Computed values

* SrAgAuGa2 (space group Imm2): DFT-r2SCAN mean Bader charge on strontium atoms 1.44 e, mean Bader charge on silver atoms -0.32 e, mean Bader charge on gold atoms -1.02 e, mean Bader charge on gallium atoms -0.05 e
* K3CsS2 (space group No. 115): r²SCAN+rVV10 mean Bader charge on cesium atoms 0.71 e, mean Bader charge on potassium atoms 0.79 e, mean Bader charge on sulfur atoms -1.54 e
* C24H32I6N4Pb (space group No. 2): r²SCAN+rVV10 mean Bader charge on nitrogen atoms -1.13 e, mean Bader charge on hydrogen atoms 0.20 e, mean Bader charge on lead atoms 0.99 e, mean Bader charge on carbon atoms 0.04 e, mean Bader charge on iodine atoms -0.64 e
* In2PbBr8 (space group No. 15): r²SCAN+rVV10 mean Bader charge on lead atoms 1.22 e, mean Bader charge on indium atoms 1.46 e, mean Bader charge on bromine atoms -0.52 e
* Sn3Y10As3 (space group No. 189): DFT-r2SCAN mean Bader charge on yttrium atoms 1.36 e, mean Bader charge on tin atoms -2.29 e, mean Bader charge on arsenic atoms -2.08 e
* GaIn8Ca2 (space group No. 123): DFT-r2SCAN mean Bader charge on calcium atoms 1.31 e, mean Bader charge on indium atoms -0.29 e, mean Bader charge on gallium atoms -0.29 e
* Ti3Se (space group No. 82): DFT-r2SCAN mean Bader charge on titanium atoms 0.59 e, mean Bader charge on selenium atoms -1.77 e
* MgBi2Ba3O9 (space group No. 164): DFT-r2SCAN mean Bader charge on barium atoms 1.60 e, mean Bader charge on bismuth atoms 2.57 e, mean Bader charge on magnesium atoms 1.77 e, mean Bader charge on oxygen atoms -1.30 e
* Sr6N3Br2F (space group No. 164): DFT-r2SCAN mean Bader charge on strontium atoms 1.44 e, mean Bader charge on nitrogen atoms -2.01 e, mean Bader charge on bromine atoms -0.84 e, mean Bader charge on fluorine atoms -0.91 e
* TlNpBr4 (space group C2/c): r²SCAN+rVV10 mean Bader charge on thallium atoms 0.71 e, mean Bader charge on neptunium atoms 1.97 e, mean Bader charge on bromine atoms -0.67 e
* MnIn2SbO8 (space group Cmmm): r²SCAN+U mean Bader charge on manganese atoms 2.07 e, mean Bader charge on indium atoms 2.04 e, mean Bader charge on antimony atoms 3.06 e, mean Bader charge on oxygen atoms -1.15 e
* AlZn3Sr2 (space group No. 8): DFT-r2SCAN mean Bader charge on strontium atoms 1.31 e, mean Bader charge on zinc atoms -0.79 e, mean Bader charge on aluminum atoms -0.24 e
* Ga6PdMg (space group No. 12): DFT-r2SCAN mean Bader charge on magnesium atoms 1.57 e, mean Bader charge on palladium atoms -1.09 e, mean Bader charge on gallium atoms -0.08 e
* Rh8MgCa3 (space group No. 160): DFT-r2SCAN mean Bader charge on calcium atoms 1.34 e, mean Bader charge on magnesium atoms 1.60 e, mean Bader charge on rhodium atoms -0.70 e
* C10H8N2O2 (space group No. 7): r²SCAN+rVV10 mean Bader charge on carbon atoms 0.38 e, mean Bader charge on hydrogen atoms 0.17 e, mean Bader charge on oxygen atoms -1.25 e, mean Bader charge on nitrogen atoms -1.34 e
* Mg2ZnF6 (space group P-3m1): DFT-r2SCAN mean Bader charge on magnesium atoms 1.79 e, mean Bader charge on zinc atoms 1.53 e, mean Bader charge on fluorine atoms -0.85 e